Computed values

Task: estimate the DFT (LDA) result for Zr-doped layered hexagonal Zn₀.₆₇Mg₀.₃₃O with charge-compensating cation vacancies (Zr on 4.17%, vacancies on 4.17% of cation sites), layers held flat (zero pressure, one Zn₂₈Mg₁₆Zr₂O₄₈ SQS) (remark: not checked against measurements).
Answer: lattice constant a 3.415 Å and lattice constant c 4.335 Å

Q: What does DFT (LDA) give for strontium- and tin-codoped wurtzite GaN, with 16.7% and 16.7% of cation sites occupied, respectively (zero pressure, one Ga₃₂Sr₈Sn₈N₄₈ SQS) (remark: not checked against measurements)?
A: The lattice constant a is 3.332 Å and the lattice constant c is 5.374 Å.